Crystal	Symmetry	Theory	Result
Br₄PtRb₂	P4/mmm, No. 123	r2SCAN+rVV10	formation energy -1.28 eV per atom
AcGePt₂	Cmcm, No. 63	LDA	mass per unit volume 13.76 g/cm3; density of states at the Fermi level 0.55 per eV per atom